First-principles data

When an O atom (bonded to 1 Ga and 2 Zn; 2.87 Å from the defect) at an O vacancy (charge +2; the missing O was bonded to 2 In and 2 Zn; nearest metals In at 1.8 Å, Zn at 2.0 Å, Zn at 2.3 Å, In at 3.0 Å and Ga at 3.3 Å) in In-Ga-Zn oxide (amorphous, 2:3:1 metal atomic ratio) is calculated with r2SCAN (remark: such values missed their lab check; a learned potential made the glass), the ¹⁷O NMR quadrupolar coupling parameter C_Q is 4.71 MHz and the asymmetry parameter of the nuclear quadrupole interaction is 0.60. We ran r²SCAN with semicore states on an O atom (bonded to 1 In and 2 Ga at 1.84 to 2.11 Å) in In-Ga-Zn oxide (amorphous, 1:3:6 metal atomic ratio) (defect-free, melt-quenched sample 8) (remark: such values missed their lab check; a learned potential made the glass) and found that its ¹⁷O NMR quadrupolar coupling parameter C_Q is 4.81 MHz. We ran r²SCAN with semicore states on an O atom (bonded to 4 Zn at 1.96 to 2.09 Å) in In-Zn-O in the amorphous phase (In:Zn at. ratio 1:2) (defect-free, melt-quenched sample 5) (remark: such values missed their lab check; a learned potential made the glass) and found that its ¹⁷O NMR quadrupolar coupling parameter C_Q is 2.14 MHz. When an O atom (bonded to 3 In and 1 Zn; 3.54 Å from the defect) at an O vacancy (charge 0; the missing O was bonded to 2 In, 1 Ga and 1 Zn; nearest metals Ga at 2.2 Å, Zn at 2.2 Å, In at 2.3 Å, In at 2.6 Å and In at 3.0 Å) in In-Ga-Zn oxide (amorphous, 2:1:1 metal atomic ratio) is calculated with r2SCAN (remark: such values missed their lab check; a learned potential made the glass; includes a lasting rearrangement of the glass), the ¹⁷O NMR quadrupolar coupling parameter C_Q is 1.92 MHz and the asymmetry parameter of the nuclear quadrupole interaction is 0.50. We ran HSE06 on r²SCAN geometries on an O atom (bonded to 2 In and 1 Zn; 3.74 Å from the defect) at an O vacancy (charge +2; the missing O was bonded to 3 In and 1 Zn; nearest metals In at 2.2 Å, In at 2.3 Å, Zn at 2.7 Å, In at 2.7 Å and In at 3.4 Å) in In-Zn-O in the amorphous phase (In:Zn at. ratio 5:1) (remark: such values missed their lab check; a learned potential made the glass) and found that its ¹⁷O NMR quadrupolar coupling parameter C_Q is 5.00 MHz. We ran r2SCAN on an O atom (bonded to 1 In and 2 Ga; 3.19 Å from the defect) at an O vacancy holding two H (charge +2; as one H on metal and a hydroxyl; the missing O was bonded to 2 In and 2 Ga; nearest metals Ga at 2.0 Å, In at 2.3 Å, Ga at 2.3 Å, In at 3.0 Å and In at 3.3 Å) in In-Ga-O in the amorphous phase (In:Ga at. ratio 1:1) (remark: such values missed their lab check; a learned potential made the glass) and found that its ¹⁷O NMR quadrupolar coupling parameter C_Q is 5.90 MHz and its asymmetry parameter of the nuclear quadrupole interaction is 0.64. When an O atom (bonded to 2 In and 1 Zn; 2.96 Å from the defect) at an O vacancy (charge 0; the missing O was bonded to 2 In, 1 Ga and 1 Zn; nearest metals Zn at 1.5 Å, Ga at 1.6 Å, In at 2.7 Å, In at 2.7 Å and Zn at 3.2 Å) in amorphous In-Ga-Zn oxide (In:Ga:Zn = 2:1:2) is calculated with HSE06 on r²SCAN geometries (remark: such values missed their lab check; a learned potential made the glass), the ¹⁷O NMR quadrupolar coupling parameter C_Q is 6.19 MHz. We ran r2SCAN on an O atom (bonded to 2 In and 1 Ga; 3.77 Å from the defect) at an O vacancy (charge 0; the missing O was bonded to 2 In and 1 Ga; nearest metals In at 1.8 Å, Ga at 1.8 Å, In at 2.5 Å, Ga at 3.6 Å and Ga at 3.6 Å) in In-Ga-O in the amorphous phase (In:Ga at. ratio 1:2) (remark: such values missed their lab check; a learned potential made the glass) and found that its ¹⁷O NMR quadrupolar coupling parameter C_Q is 4.27 MHz and its asymmetry parameter of the nuclear quadrupole interaction is 0.42. When an O atom (bonded to 2 In and 2 Ga; 3.66 Å from the defect) at an O vacancy with one H 3.6 Å away (charge -1; as H on metal; the missing O was bonded to 3 In; the metals nearest to the vacant site are Ga at 1.7 Å, In at 1.7 Å, In at 2.3 Å, In at 3.1 Å and In at 3.1 Å) in In-Ga-Zn oxide (amorphous, 3:1:1 metal atomic ratio) is calculated with r2SCAN (remark: such values missed their lab check; a learned potential made the glass; it may ionize in a larger cell; metals trap two of the electrons, and in HSE06 such forms are almost never as stable as charge +1), the ¹⁷O NMR quadrupolar coupling parameter C_Q is -3.14 MHz and the asymmetry parameter of the nuclear quadrupole interaction is 0.34. When an O atom (bonded to 1 Ga and 2 Zn at 1.81 to 1.99 Å) in Ga-Zn-O in the amorphous phase (Ga:Zn at. ratio 1:5) (defect-free, melt-quenched sample 3) is calculated with LAK on r²SCAN geometries (remark: such values missed their lab check; a learned potential made the glass), the ¹⁷O NMR quadrupolar coupling parameter C_Q is -3.82 MHz. When an O atom (bonded to 1 In and 3 Zn; 3.09 Å from the defect) at an O vacancy (charge +2; the missing O was bonded to 1 In and 3 Zn; nearest metals Zn at 2.3 Å, In at 2.3 Å, Zn at 2.6 Å, Zn at 2.7 Å and Zn at 2.7 Å) in In-Zn-O in the amorphous phase (In:Zn at. ratio 1:3) is calculated with LAK on r²SCAN geometries (remark: such values missed their lab check; a learned potential made the glass), the ¹⁷O NMR quadrupolar coupling parameter C_Q is 1.76 MHz. When an O atom (bonded to 4 In at 2.13 to 2.27 Å) in amorphous In2O3 (a-In2O3) (defect-free, melt-quenched sample 7) is calculated with LAK on r²SCAN geometries (remark: such values missed their lab check; a learned potential made the glass), the ¹⁷O NMR quadrupolar coupling parameter C_Q is 1.60 MHz. When an O atom (bonded to 4 Zn at 1.95 to 2.07 Å) in In-Zn-O in the amorphous phase (In:Zn at. ratio 1:5) (defect-free, melt-quenched sample 6) is calculated with r²SCAN with semicore states (remark: such values missed their lab check; a learned potential made the glass), the ¹⁷O NMR quadrupolar coupling parameter C_Q is -4.25 MHz. We ran HSE06 on r²SCAN geometries on an O atom (bonded to 4 Ga; 2.34 Å from the defect) at an O vacancy (charge 0; the missing O was bonded to 3 Ga; nearest metals Ga at 1.4 Å, Ga at 1.7 Å, Ga at 2.5 Å, Ga at 3.3 Å and Ga at 3.4 Å) in amorphous Ga2O3 (a-Ga2O3) (remark: such values missed their lab check; a learned potential made the glass) and found that its ¹⁷O NMR quadrupolar coupling parameter C_Q is 2.65 MHz. When an O atom (bonded to 3 Ga; to 4 Ga without the defect; 2.95 Å from the defect) at an O vacancy (charge +2; the missing O was bonded to 3 Ga; nearest metals Ga at 2.3 Å, Ga at 2.3 Å, Ga at 2.9 Å, Ga at 3.0 Å and Zn at 3.3 Å) in amorphous Ga-Zn oxide (Ga:Zn = 5:1) is calculated with HSE06 on r²SCAN geometries (remark: such values missed their lab check; a learned potential made the glass; includes a lasting rearrangement of the glass), the ¹⁷O NMR quadrupolar coupling parameter C_Q is 5.67 MHz. When an O atom (bonded to 3 Ga; 3.05 Å from the defect) at an O vacancy (charge 0; the missing O was bonded to 2 Ga and 1 Zn; nearest metals Ga at 1.6 Å, Zn at 1.7 Å, Ga at 2.8 Å, Zn at 3.0 Å and Ga at 3.2 Å) in Ga-Zn-O in the amorphous phase (Ga:Zn at. ratio 1:1) is calculated with LAK on r²SCAN geometries (remark: such values missed their lab check; a learned potential made the glass), the ¹⁷O NMR quadrupolar coupling parameter C_Q is 4.71 MHz. When an O atom (bonded to 2 Ga and 2 Zn; to 1 Ga and 2 Zn without the defect; 2.64 Å from the defect) at an O vacancy with one H 2.8 Å away (charge -1; as H on metal; the missing O was bonded to 3 Ga; the metals nearest to the vacant site are Ga at 1.5 Å, Ga at 1.6 Å, Ga at 2.5 Å, Zn at 3.3 Å and Zn at 3.7 Å) in amorphous Ga-Zn oxide (Ga:Zn = 1:2) is calculated with HSE06 on r²SCAN geometries (remark: such values missed their lab check; a learned potential made the glass; metals trap two of the electrons, and in HSE06 such forms are almost never as stable as charge +1), the ¹⁷O NMR quadrupolar coupling parameter C_Q is 3.30 MHz. We ran HSE06 on r²SCAN geometries on an O atom (neighbours Ga at 1.85 Å (which has 4 O), Ga at 1.87 Å (4 O), Zn at 1.89 Å (4 O); 3.71 Å from the defect) at an O vacancy (charge 0; the missing O was bonded to 2 Ga and 1 Zn; nearest metals Zn at 1.5 Å, Ga at 1.8 Å, Ga at 2.1 Å, Zn at 3.1 Å and Zn at 3.3 Å) in amorphous In-Ga-Zn oxide (In:Ga:Zn = 1:1:2) (remark: such values missed their lab check; a learned potential made the glass; includes a lasting rearrangement of the glass) and found that its ¹⁷O NMR quadrupolar coupling parameter C_Q is 4.45 MHz and its asymmetry parameter of the nuclear quadrupole interaction is 0.45. We ran LAK on r²SCAN geometries on an O atom (bonded to 3 Ga; 3.86 Å from the defect) at interstitial H (charge +1; as a hydroxyl; nearest metals In at 2.5 Å, Ga at 2.6 Å, In at 2.6 Å, Ga at 2.8 Å and In at 2.8 Å) in In-Ga-O in the amorphous phase (In:Ga at. ratio 2:1) (remark: such values missed their lab check; a learned potential made the glass; the sign means little, as η is near 1) and found that its ¹⁷O NMR quadrupolar coupling parameter C_Q is -2.26 MHz. We ran HSE06 on r²SCAN geometries on an O atom (bonded to 3 In and 1 Zn; 3.24 Å from the defect) at an O vacancy (charge +2; the missing O was bonded to 2 In, 1 Ga and 1 Zn; nearest metals In at 2.4 Å, In at 2.5 Å, Ga at 2.6 Å, Zn at 2.9 Å and Zn at 3.0 Å) in amorphous In-Ga-Zn oxide (In:Ga:Zn = 3:2:1) (remark: such values missed their lab check; a learned potential made the glass) and found that its ¹⁷O NMR quadrupolar coupling parameter C_Q is -3.79 MHz. When an O atom (bonded to 4 In; 3.41 Å from the defect) at interstitial H (charge +1; as a hydroxyl; nearest metals In at 2.6 Å, Ga at 2.6 Å, Ga at 2.7 Å, In at 2.9 Å and In at 2.9 Å) in amorphous In-Ga oxide (In:Ga = 3:1) is calculated with r2SCAN (remark: such values missed their lab check; a learned potential made the glass), the ¹⁷O NMR quadrupolar coupling parameter C_Q is -1.92 MHz and the asymmetry parameter of the nuclear quadrupole interaction is 0.20. When an O atom (bonded to 2 Ga and 1 Zn; 2.90 Å from the defect) at interstitial H (charge -1; as H on metal; nearest metals Ga at 1.5 Å, Zn at 2.2 Å, Ga at 2.7 Å, Ga at 3.2 Å and Zn at 3.7 Å) in Ga-Zn-O in the amorphous phase (Ga:Zn at. ratio 2:1) is calculated with LAK on r²SCAN geometries (remark: such values missed their lab check; a learned potential made the glass; usually not the lowest form at this charge), the ¹⁷O NMR quadrupolar coupling parameter C_Q is 4.47 MHz. When an O atom (bonded to 1 In, 1 Ga and 1 Zn; 2.74 Å from the defect) at an O vacancy holding two H (charge 0; as two H on metals; the missing O was bonded to 2 Ga and 1 Zn; nearest metals Zn at 1.7 Å, Ga at 1.9 Å, Ga at 2.1 Å, Ga at 3.1 Å and Zn at 3.3 Å) in In-Ga-Zn oxide (amorphous, 1:2:1 metal atomic ratio) is calculated with r2SCAN (remark: such values missed their lab check; a learned potential made the glass), the ¹⁷O NMR quadrupolar coupling parameter C_Q is 5.01 MHz and the asymmetry parameter of the nuclear quadrupole interaction is 0.74. We ran LAK on r²SCAN geometries on an O atom (bonded to 3 In; 2.99 Å from the defect) at an O vacancy with one H 3.5 Å away (charge -1; as H on metal; the missing O was bonded to 2 In and 1 Ga; the metals nearest to the vacant site are In at 1.7 Å, In at 1.8 Å, In at 2.1 Å, In at 3.0 Å and In at 3.6 Å) in In-Ga-Zn oxide (amorphous, 4:1:1 metal atomic ratio) (remark: such values missed their lab check; a learned potential made the glass; it may ionize in a larger cell; metals trap two of the electrons, and in HSE06 such forms are almost never as stable as charge +1) and found that its ¹⁷O NMR quadrupolar coupling parameter C_Q is 5.17 MHz. We ran HSE06 on r²SCAN geometries on an O atom (bonded to 1 In, 1 Ga and 2 Zn; 3.41 Å from the defect) at an O vacancy holding one H (charge -1; as H on metal; the missing O was bonded to 1 In and 2 Zn; nearest metals Zn at 1.8 Å, In at 1.9 Å, Zn at 1.9 Å, In at 3.1 Å and Ga at 3.5 Å) in amorphous In-Ga-Zn oxide (In:Ga:Zn = 3:1:2) (remark: such values missed their lab check; a learned potential made the glass; it may ionize in a larger cell; metals trap two of the electrons, and in HSE06 such forms are almost never as stable as charge +1; the sign means little, as η is near 1) and found that its ¹⁷O NMR quadrupolar coupling parameter C_Q is -2.25 MHz. When an O atom (bonded to 1 In, 1 Ga and 1 Zn; 3.53 Å from the defect) at an O vacancy holding one H (charge -1; as H on metal; the missing O was bonded to 1 In, 2 Ga and 1 Zn; nearest metals Ga at 1.5 Å, Zn at 1.7 Å, In at 2.4 Å, Ga at 2.5 Å and Ga at 2.9 Å) in amorphous InGaZnO4 (a-InGaZnO4) is calculated with LAK on r²SCAN geometries (remark: such values missed their lab check; a learned potential made the glass; it may ionize in a larger cell; metals trap two of the electrons, and in HSE06 such forms are almost never as stable as charge +1), the ¹⁷O NMR quadrupolar coupling parameter C_Q is 5.23 MHz. We ran LAK on r²SCAN geometries on an O atom (bonded to 1 In and 2 Ga; 4.00 Å from the defect) at an O vacancy (charge +2; the missing O was bonded to 4 Ga; nearest metals Ga at 2.2 Å, Ga at 2.3 Å, Ga at 3.1 Å, Ga at 3.1 Å and Ga at 3.1 Å) in In-Ga-O in the amorphous phase (In:Ga at. ratio 1:5) (remark: such values missed their lab check; a learned potential made the glass; includes a lasting rearrangement of the glass) and found that its ¹⁷O NMR quadrupolar coupling parameter C_Q is 6.12 MHz. We ran LAK on r²SCAN geometries on an O atom (bonded to 2 In and 2 Ga; 2.99 Å from the defect) at an O vacancy holding two H (charge 0; as two H on metals; the missing O was bonded to 1 In, 1 Ga and 2 Zn; nearest metals Zn at 1.9 Å, Zn at 2.0 Å, In at 2.2 Å, Ga at 2.3 Å and Ga at 3.6 Å) in In-Ga-Zn oxide (amorphous, 1:4:1 metal atomic ratio) (remark: such values missed their lab check; a learned potential made the glass; includes a lasting rearrangement of the glass) and found that its ¹⁷O NMR quadrupolar coupling parameter C_Q is -2.68 MHz. We ran HSE06 on r²SCAN geometries on an O atom (bonded to 2 In and 2 Zn; 3.33 Å from the defect) at an O vacancy holding one H (charge +1; as H on metal; the missing O was bonded to 4 In; nearest metals In at 2.1 Å, In at 2.1 Å, In at 2.5 Å, In at 2.9 Å and Zn at 3.7 Å) in In-Ga-Zn oxide (amorphous, 10:1:1 metal atomic ratio) (remark: such values missed their lab check; a learned potential made the glass) and found that its ¹⁷O NMR quadrupolar coupling parameter C_Q is 1.74 MHz. When an O atom (bonded to 1 In and 3 Zn; 2.55 Å from the defect) at interstitial H (charge -1; as H on metal; nearest metals In at 1.9 Å, Zn at 2.0 Å, In at 2.2 Å, In at 3.0 Å and In at 3.4 Å) in In-Zn-O in the amorphous phase (In:Zn at. ratio 1:1) is calculated with HSE06 on r²SCAN geometries (remark: such values missed their lab check; a learned potential made the glass; usually not the lowest form at this charge; includes a lasting rearrangement of the glass), the ¹⁷O NMR quadrupolar coupling parameter C_Q is 1.29 MHz. We ran r²SCAN with semicore states on an O atom (bonded to 2 In and 1 Ga at 1.81 to 2.13 Å) in amorphous In-Ga-Zn oxide (In:Ga:Zn = 5:1:6) (defect-free, quenched sample 6) (remark: such values missed their lab check; a learned potential made the glass) and found that its ¹⁷O NMR quadrupolar coupling parameter C_Q is 4.64 MHz.